First-principles data

r2SCAN on r2SCAN+rVV10 geometries gives intact adsorbed hexafluoroacetylacetone (enol) on α-Al2O3 (0001) (hydroxylated, bridging OH: 15.3 nm⁻²) (surface coverage 0.73 nm⁻²) (remark: at best metastable, as a reacted form is lower) a shift of the vacuum level by the adsorbate (relative to the adsorbate-free surface) of 0.12 eV.

r2SCAN ΔSCF predicts that an added O atom (bonded to 1 Ti at 1.70 Å and 1 Si at 1.81 Å with an angle of 160°; 2.0 Å into the amorphous SiO2 from the electrode's outer plane) at interstitial O (2.0 Å into the amorphous SiO2 from the electrode's outer plane) in a stack of metal-insulator-metal stack of amorphous HfO2 and amorphous SiO2 with TiN(001) electrodes (oxygen excess of 1.7 nm⁻²) (remark: atoms' shifts narrowly missed their lab check; one small model of the interface; the oxide's binding energies are probably too high) has a core-level O 1s binding energy (from the Fermi level, calibrated to one measured line) of 529.60 eV.

harmonic transition-state theory on optB88-vdW//rev-vdW-DF2 gives the Langmuir–Hinshelwood step Al(N(CH3)2)2* + TiI4* → Al(N(CH3)2)2I* + TiI3* on the Al-terminated Al3Ti(110) slab (remark: the same calculation in rev-vdW-DF2 missed its lab check on barriers; the saddle is only one stage's, and another may be higher; DFT didn't follow the whole path) a log10 of the forward rate constant in s⁻¹ (200 °C, per site at unit coverages) of 10.3, a log10 of the forward rate constant in s⁻¹ (300 °C, per site at unit coverages) of 10.6, a log10 of the forward rate constant in s⁻¹ (400 °C, per site at unit coverages) of 10.8 and a log10 of the backward rate constant in s⁻¹ (300 °C, per site at unit coverages) of 8.6.

HSE06-D3//r2SCAN+rVV10 predicts that SF6 on the pristine trigonal α-quartz SiO2 (0001) surface closed by siloxane bridges (molecular adsorption, coverage 0.70 nm⁻²) (remark: not checked against measurements) has an adsorption energy (negative if bound) of -0.22 eV.

r2SCAN+rVV10 predicts that the band of the bend of SiH bonded to two Cl and Si (2 modes per cell) at the reacting site after the step SiH2Cl2(g) → SiHCl2* + H* (at two neighbouring top atoms (bare Si and bare Si)) on otherwise H-passivated (111) surface of Si (lateral cell size 1.2 nm²) (remark: the product may have lower forms) has a harmonic wavenumber of the band's lowest mode of 758 cm-1, a harmonic wavenumber of the band's highest mode of 778 cm-1, a harmonic wavenumber (as seen by a field normal to the surface) of 758 cm-1 and a harmonic wavenumber (as seen by a field parallel to the surface) of 776 cm-1.

scalar-relativistic MP2 predicts that a free pair of neutral lanthanum and lutetium atoms (lowest-energy electronic solution found, vs. two non-interacting atoms) (remark: not checked against measurements) has an interaction energy (0.6 Å apart) of 2257.6 eV, an interaction energy (0.7 Å apart) of 1278.6 eV, an interaction energy (0.8 Å apart) of 751.7 eV, an interaction energy (0.9 Å apart) of 461.6 eV, an interaction energy (1 Å apart) of 291.8 eV and an interaction energy (1.1 Å apart) of 186.8 eV.

PBE0-D3(BJ)//ωB97X-D3(BJ) predicts that the gas-phase dissociative electron attachment e⁻ + Zr(iPr)(OMe)3 → Zr(iPr)(OMe)2⁻ + OCH3 (remark: not checked against measurements) has a thermochemical threshold energy at 0 K of 4.65 eV.

HSE06 on r2SCAN+rVV10 geometries predicts that 2H-WSe2 (space group P63/mmc) doped with 2.0×10²¹ cm⁻³ niobium occupying 12.5% of the tungsten sites (ordered uncharged dopants in a bulk layered crystal, r2SCAN+rVV10-optimized lattice of the undoped material, spin-orbit effects ignored) (remark: not checked against measurements) has a shift on doping of the lowest level into which the valence band edge splits (minority spin) of -0.877 eV, a spectral weight of the lowest level into which the valence band edge splits (minority spin) of 7 %, a shift on doping of the second-lowest level into which the valence band edge splits (minority spin) of 0.350 eV and a spectral weight of the second-lowest level into which the valence band edge splits (minority spin) of 92 %.

HSE06+rVV10 on r2SCAN+rVV10 geometries gives single yttrium adatom on suspended monolayer WS2 (1H polytype) without defects (adsorption configuration, supercell of 81 atoms excluding the adatom) a highest filled level relative to the vacuum (on the atom's side) of -3.92 eV and a lowest empty level relative to the vacuum (on the atom's side) of -3.44 eV.

optB88-vdW//rev-vdW-DF2 predicts that the reaction CH3NH2* → CH3NH* + H* on Ni(111) (remark: the same calculation in rev-vdW-DF2 missed its lab check) has an activation barrier from the adsorbed reactant of 1.31 eV and an energy of the transition state relative to the gas-phase reactant of 0.12 eV.

PBE0-D3(BJ)//ωB97X-D3(BJ) predicts that the gas-phase dissociative ionization e⁻ + InMe3(NMe3) → InMe3⁺ + NMe3 + 2 e⁻ (remark: not checked against measurements) has a thermochemical threshold energy at 0 K of 8.67 eV.

DFT-r2SCAN gives an In atom (with a share of the trapped electrons; neighbours O at 2.17, 2.25 and 2.48 Å; nearest metal Zn at 2.65 Å; 3.49 Å from the defect) at interstitial H (charge -1; as a hydroxyl; nearest metals Ga at 2.5 Å, Zn at 2.6 Å, Zn at 2.7 Å, In at 2.7 Å and Zn at 2.8 Å) in amorphous InGaZnO4 generated with a cooling rate of 270 K/ps (remark: such values missed their lab check, which had only other elements; a learned potential made the glass; it may ionize in a larger cell; metals trap two of the electrons, and in HSE06 such forms are almost never as stable as charge +1; includes a lasting rearrangement of the glass; the sign means little, as η is near 1) a quadrupole coupling C_Q of ¹¹⁵In of 357 MHz and a field-gradient asymmetry η of 0.93.

DFT-HSE06 predicts that an O vacancy with added H near the interface of SiO2 on 4H-SiC(11-20) (0.6 Å from interface 1 on the amorphous SiO2 side) (remark: one site in one model; a metastable level; the passivant doesn't stay bonded at the defect; this method missed its lab check) has a transition level above valence band of 4H-SiC (+1/0) of 1.72 eV and a transition level above valence band of 4H-SiC (0/-1) of 1.66 eV.

r2SCAN+rVV10 gives hexagonal wurtzite ZnO ((0001) film, +1% biaxial strain, homogeneous polarization switching via the h-BN-like structure) (remark: this method missed its lab check; real films switch at far lower fields) an intrinsic coercive field from the path's steepest slope (forward) of 23.5 MV/cm and an intrinsic coercive field from the path's steepest slope (backward) of 23.5 MV/cm.

r2SCAN + T-matrix and Boltzmann transport predicts that the point defect Si_P in cubic GaP (charge state -1, free-carrier scattering neglected) (remark: this method missed its lab check on dopants that give free carriers; the defect's scattering is probably a little low) has a threshold defect concentration (lowering the lattice thermal conductivity at 300 K by 10%) of 7e+19 cm⁻³.

rev-vdW-DF2//r2SCAN+rVV10 gives an inhibitor layer of butanoic acid (bound by nPrCOOH → C4H7O2* + ½ H2) on bare copper(111) (lateral cell area: 1.48 nm²) (remark: r2SCAN+rVV10 missed its lab check on layers' densities and losses) a reaction energy per added molecule (from 0 to 0.7 per nm²) of -0.63 eV, a reaction energy per added molecule (from 0.7 to 1.3 per nm²) of -0.71 eV, a reaction energy per added molecule (from 1.3 to 2 per nm²) of -0.66 eV, a reaction energy per added molecule (from 2 to 2.7 per nm²) of -0.78 eV, a reaction energy per added molecule (from 2.7 to 3.4 per nm²) of -0.76 eV and a reaction energy per added molecule (from 3.4 to 4 per nm²) of -0.70 eV.

rev-vdW-DF2 on r2SCAN+rVV10 geometries predicts that lone hafnium atom on a free-standing one-layer GaS membrane with one missing S atom in the top face (remark: not checked against measurements; a trap on the path costs more to leave; from below, a trap on the path costs more to leave; assumes that the spin changes freely; leaving the opening costs more) has a barrier to pass through the sheet from where it lands (from above) of 2.07 eV and a barrier to pass through the sheet from where it lands (from below) of 0.18 eV.

DFT-HSE06 predicts that interstitial hydrogen near the Si4O5N2/Si(001) heterointerface (d = 0.4 Å into Si from interface 2, 1-fold Si coordination for q = +1, 1-fold for q = -1) (remark: one site in one model; this method missed its lab check; includes rebonding) has a vertical level above valence band of Si (charge 0 to -1) of 1.35 eV, a relaxation energy after the vertical transition (charge 0 to -1) of 0.33 eV, a vertical level above valence band of Si (charge -1 to 0) of 0.36 eV, a relaxation energy after the vertical transition (charge -1 to 0) of 0.66 eV and a mass-weighted displacement ΔQ between the charge states (0/-1) of 7.6 amu^½ Å.

HSE06 on r2SCAN geometries predicts that an O atom (neighbours Zn at 1.89 Å (which has 4 O), Zn at 2.00 Å (4 O), In at 2.11 Å (4 O), In at 2.35 Å (6 O); 3.77 Å from the defect) at an O vacancy holding one H (charge 0; as H on metal; the missing O was bonded to 2 In and 1 Zn; nearest metals In at 1.8 Å, Zn at 2.0 Å, In at 2.2 Å, In at 3.5 Å and Ga at 3.5 Å) in amorphous In-Ga-Zn oxide (In:Ga:Zn = 4:2:3) (remark: not checked against measurements; a learned potential made the glass; it may ionize in a larger cell; this form is never the stable one in HSE06) has an isotropic ¹⁷O hyperfine coupling of -61.8 MHz, a principal ¹⁷O hyperfine value (smallest in size) of -49.8 MHz, a principal ¹⁷O hyperfine value (middle in size) of -50.1 MHz and a principal ¹⁷O hyperfine value (largest in size) of -85.6 MHz.

DFT-r2SCAN gives the B_Ga–F_N center in wurtzite GaN (charge +2, Cs symmetry, local vibrational mode: the 5th highest of 9, mostly of atoms other than the defect's B and F, in a phonon gap) a share of the mode's kinetic energy (on an N 1.53 Å from the defect's B, the higher in share of 2 such) of 0.52, a share of the mode's kinetic energy (on an N 1.53 Å from the defect's B, the lower in share of 2 such) of 0.18 and a share of the mode's kinetic energy (on an N 1.52 Å from the defect's B) of 0.12.

PBEsol on r2SCAN+rVV10 geometries gives La in place of Zr at the 180° domain wall on (100) in polar orthorhombic (Pca21) ZrO2 (with the tetragonal pattern kept and the polar layers in register, charge -1, defect at (0, 0, 0) of the non-polar parent's cell, one defect per 51 Å² of wall, wall moving with oxygen staying in its cation tetrahedron) (remark: not checked against measurements; depends on the cell's width) a barrier for the same area of wall without the defect of 0.198 eV.

PBE0-D3(BJ)//ωB97X-D3(BJ) predicts that gaseous Cl2 (name: chlorine) (remark: not checked against measurements) has a vertical electron affinity of 0.83 eV and an anion vertical detachment energy of 4.22 eV.

ωB97X-D3(BJ) predicts that gaseous SiPh(OMe)3 (name: trimethoxy(phenyl)silane) has a Hirshfeld charge on the Si atom of 0.51 e, a Hirshfeld charge on the phenyl ligand of -0.08 e and a Hirshfeld charge on each methoxo ligand of -0.14 e.

r2SCAN on r2SCAN+rVV10 geometries predicts that an Al atom (in C3H9AlNO; bonded to O and N, and to 2 N of the surface) of the adsorbed product of the step N-AlMe(OiPr)* + NH3 → N-Al(NH2)(OiPr)* + CH4 (earlier: AlMe2(OiPr) monomer binds at N-H and loses Me as CH4) on AlN(10-10) surface with every topmost Al capped by one NH2 and every topmost N by one H (surface coverage 1.08 nm⁻²) (remark: the product may have lower forms) has a Bader charge of Al (ground state) of 2.43 e, a Bader charge of Al (with the core hole, counting its charge) of 2.80 e and an adsorbate's gain of Bader electrons with the core hole (which overstates the charge transfer) of 0.38.

CCSD(T)//ωB97X-D3(BJ) gives the reaction TeI4(g) → TeI3(g) + I(g) (remark: not checked against measurements) a bond dissociation energy at 0 K of 1.01 eV.

r2SCAN + a Boltzmann size-effect model gives ScCu2Si2 in #139 (monocrystalline with (100) top facet, current flow in the plane of that facet and normal to [010], zero surface specularity) (remark: not checked against measurements; its bulk resistivity comes from a calculation that missed its lab check) a thin-film resistivity at 295 K (5 nm thick) of 27.5 μΩ cm, a thin-film resistivity at 295 K (10 nm thick) of 19.5 μΩ cm and a thin-film resistivity at 295 K (20 nm thick) of 15.1 μΩ cm.

HISS predicts that an O vacancy with added NH near the interface of amorphous Al2O3 on amorphous InGaZn4O7 (0.1 Å into the amorphous Al2O3 from interface 1) (remark: one site in one model; a nearby site is lower; a lower state of another sort isn't counted; a lower structure may be missing; includes a wider rearrangement of the stack; not checked against measurements) has a passivation reaction energy (negative if exothermic) exchanging atoms with N2 molecules and H2 molecules (Fermi level at mid-gap of amorphous InGaZn4O7) of 0.52 eV and a passivation reaction energy (negative if exothermic) from NH3, releasing H2 (Fermi level at mid-gap of amorphous InGaZn4O7) of 1.75 eV.

r2SCAN with semicore states predicts that an O atom (bonded to 3 In at 2.09 to 2.12 Å) in non-crystalline In2O3 (defect-free, melt-quenched sample 3) (remark: such values missed their lab check; a learned potential made the glass) has a quadrupole coupling C_Q of ¹⁷O of 4.06 MHz.

DFT-r2SCAN gives an O atom (bonded to 1 In, 2 Ga and 1 Zn; to 1 In, 1 Ga and 1 Zn without the defect; 3.85 Å from the defect) at an O vacancy (charge +2; the missing O was bonded to 1 In and 2 Ga; nearest metals Ga at 2.2 Å, In at 2.6 Å, Ga at 3.0 Å, Zn at 3.4 Å and In at 3.5 Å) in amorphous In-Ga-Zn oxide (In:Ga:Zn = 1:3:2) (remark: not checked against measurements; a learned potential made the glass; includes a lasting rearrangement of the glass; without the cell's charged background, about 0.2 eV higher per unit of positive charge; with the core hole its sign may differ) an initial-state O 1s binding-energy shift (relative to its element's mean in the defect-free film) of -0.01 eV and an initial-state O 1s binding-energy shift (relative to the same atom without the defect) of 0.11 eV.

transition-state theory on r2SCAN+rVV10 gives one NH3 molecule in FSG (SiOF) with 7 at.% F (modeled as Si36F8O68) (at the bottleneck of one simulation cell, within a ring of 8 Si and 8 O, centered 1.71 Å from the nearest atom of the unperturbed glass, shortest contact H···O 2.15 Å) (remark: not checked against measurements; the glass is a bond-switching model; a lower path may be missing; uncertain by an order of magnitude or more; a real film may be far more permeable) a log10 of the permeability in mol/(m s Pa) (that cell's, dilute gas, 200 °C) of -21.4, a log10 of the permeability in mol/(m s Pa) (that cell's, dilute gas, 400 °C) of -19.6 and a log10 of the permeability in mol/(m s Pa) (that cell's, dilute gas, 900 °C) of -17.6.

ωB97M-V//ωB97X-D3(BJ) predicts that gaseous RuCl(CO) (name: carbonylchlororuthenium) (remark: a ground state's spin is unsure) has a change in the cation's energy on relaxing from the neutral's geometry of -0.99 eV and a change in the anion's energy on relaxing from the neutral's geometry of -0.18 eV.

rev-vdW-DF2//r2SCAN+rVV10 gives (cyclopentadienyl)tris(dimethylamido)hafnium adsorbed on a full inhibitor layer of trimethylamine (bound by NMe3 → C3H8N* + ½ H2; 3.4 per nm²), less one molecule per cell, on bare tungsten(110) (lateral cell area: 1.48 nm²) (remark: not checked against measurements) a molecular adsorption energy (negative if bound) of -0.92 eV.